Simulation summary

Task: estimate the HSE06 hybrid DFT result for a neutral vacant palladium site (Va_Pd) (next to 6 In and 3 La) in InLaPd (space group P31m) (supercell of 27 atoms).
Answer: density of states within about 0.4 eV of the Fermi level 0.562 states/eV per atom

Q: What does r2SCAN meta-GGA give for the N2OZr6(001) surface (space group Pnnm) (t_film = 9.7 Å)?
A: The surface energy is 2.25 J/m².

Q: What does WC give for Br substituting for S in KLiS (space group P63/mmc) (1 in 8) (remark: doubtful)?
A: The net spin moment of the cell is 0.110 μB and the largest spin moment on one atom is 0.001 μB.

Q: What does r2SCAN meta-GGA give for a tin-for-tellurium substitution (Sn_Te) in B8 MgTe (sublattice concentration 1/36)?
A: The net spin moment of the cell is 2 μB and the largest spin moment on one atom is 0.630 μB.

Task: estimate the r2SCAN+D3(BJ) result for a sheet of GeTe4Ti (space group Cmc21) (number of layers: 2).
Answer: cleavage energy 0.43 J/m²

Q: What does GGA-PBEsol give for a neutral Ag-on-Zr antisite (site 2 of 5) in Zr12AgAl3 (space group P4/mmm) (32-atom cell)?
A: The density of states within about 0.4 eV of the Fermi level is 0.912 states/eV per atom.

Task: estimate the HSE12s result for the Pb4Se2SnTe3(100) surface (space group Imm2) (t_film = 8.9 Å).
Answer: ionization potential 4.90 eV

Task: estimate the PET-MAD-S 1.6 (machine-learned potential) result for Au3CuHf2 (space group P4mm).
Answer: volume 17.7 Å³ per atom

Task: estimate the HSE06 hybrid DFT result for the As3GaIn3P(11-20) surface (space group P3m1) (t_film = 6.3 Å).
Answer: ionization potential 5.69 eV

Q: What does DFT-LDA give for Al7CoCu2Ni3Pt (space group Amm2) (remark: doubtful: the smearing may have much effect on the result)?
A: The largest spin moment on one atom is 0.000 μB.

Task: estimate the DFT-LDA result for CaMg3O8 (space group R-3) (remark: doubtful: it includes the strain energy of another functional's geometry).
Answer: energy of formation -2.08 eV per atom

Task: estimate the revTPSS result for GeMg2O6Si (space group Cc) (remark: doubtful: it includes the strain energy of another functional's geometry).
Answer: energy of formation -2.53 eV per atom

Task: estimate the r2SCAN meta-GGA result for Ta3Si5Ge (space group C2).
Answer: bulk modulus 190 GPa

Task: estimate the DD-r2SCANH result for Ir substituting for Ge (site 5 of 6) in GeS2 (space group Pc) (1 in 12) (remark: doubtful).
Answer: theoretical widest gap near the Fermi level 1.905 eV
Measurements on undoped GeS2 (amorphous, glass) find an optical gap of 3.2 eV (approximate).

Q: What does PBEsol+D3(BJ) give for a bismuth-for-arsenic substitution (Bi_As) (site 1 of 3) in As3B6PSb2 (space group P3m1) (sublattice concentration 1/12) (remark: doubtful: it includes the strain energy of another functional's geometry)?
A: The substitution energy is 2.05 eV.

Task: estimate the rev-vdW-DF2 result for the In2IrLa(001) surface (space group Cmcm) (t_film = 8.1 Å).
Answer: work function 3.93 eV

Task: estimate the GGA-PBEsol result for NbRh8 (space group I4/mmm).
Answer: density of states within about 0.2 eV of the Fermi level 1.122 states/eV per atom, shear modulus (Hill average) 158.3 GPa, Young's modulus (Hill average) 400.5 GPa, elastic constant C11 520.5 GPa, elastic constant C12 120.2 GPa and elastic constant C13 212.1 GPa

Task: estimate the BEEF-vdW result for Cl3CsMn (space group Pm-3m).
Answer: largest spin moment on one atom 4.420 μB

Task: estimate the r2SCAN meta-GGA result for HfInTi6 (space group Amm2).
Answer: volume 18.4 Å³ per atom

Q: What does GGA-PBEsol give for HfIrNi (space group P21/m)?
A: The density of states within about 0.4 eV of the Fermi level is 0.714 states/eV per atom.

Q: What does MACE-MPA-0 (machine-learned potential) give for a neutral O interstitial in In5GaP4As2 (space group P3m1) (36-atom cell, from the pure elements)?
A: The defect formation energy is -1.08 eV.

Task: estimate the r2SCAN meta-GGA result for the Br6Cs2Tc(111) surface (space group Fm-3m) (t_film = 12.1 Å).
Answer: surface energy 0.09 J/m²

Q: What does HSE06 hybrid DFT give for AgPd4Sr (space group F-43m)?
A: The Poisson's ratio (Hill average) is 0.363.

Q: What does r2SCAN meta-GGA give for a molybdenum-for-tantalum substitution (Mo_Ta) (site 2 of 7) in ordered Ta0.9375Nb0.0625 (space group Cmmm) (sublattice concentration 1/45)?
A: The density of states within about 0.4 eV of the Fermi level is 1.271 states/eV per atom.

Q: What does r2SCAN meta-GGA give for a phosphorus-for-nitrogen substitution (P_N) (6-fold site) in Mg3MnN3 (space group Cmcm) (sublattice concentration 1/12)?
A: The net spin moment of the cell is 0.000 μB and the largest spin moment on one atom is 1.751 μB.

Task: estimate the HSE06 hybrid DFT result for the (11-20) surface of InAl3As2Sb2 (space group R3m) (4.3 Å film).
Answer: surface energy 0.49 J/m²

Task: estimate the PBEsol+SOC result for Nb substituting for Zr in MgZrF6 (space group Fm-3m) (1 in 4).
Answer: net spin moment of the cell 0.998 μB, largest spin moment on one atom 0.790 μB and largest orbital moment on one atom, in size 0.694 μB

Task: estimate the GGA-PBEsol result for neutral arsenic on the aluminum site (As_Al) (site 2 of 7) in Al7As3P4 (space group Cm) (42-atom host supercell, chemical potentials taken from the elemental phases).
Answer: defect formation energy 2.48 eV

Q: What does optB88-vdW give for TaW2 (space group I4/mmm)?
A: The density of states within about 0.4 eV of the Fermi level is 0.424 states/eV per atom.

Q: What does BEEF-vdW give for an antimony-for-selenium substitution (Sb_Se) (next to 3 Cd and 1 Zn) in Cd2HgSe5Zn2 (space group R3m) (sublattice concentration 1/20) (remark: doubtful: the moment doesn't fit the electron count, so bands are partly filled on this k-mesh)?
A: The theoretical gap between filled and empty levels is 0.000 eV.

Q: What does r2SCAN meta-GGA give for a neutral vacant iron site (Va_Fe) in Ag2Fe2O5S2Sr3 (space group I4/mmm) (supercell of 28 atoms) (remark: not the ground state; doubtful: the average over energy may be far from the value at the Fermi level itself, and can even change the other way)?
A: The density of states within about 0.4 eV of the Fermi level is 0.163 states/eV per atom and the spin polarisation near the Fermi level is 28.85 %.

Q: What does r2SCAN+rVV10 give for an antimony-for-lead substitution (Sb_Pb) in H6IrNaPb (space group F-43m) (sublattice concentration 1/4)?
A: The net spin moment of the cell is 1 μB and the largest spin moment on one atom is 0.192 μB.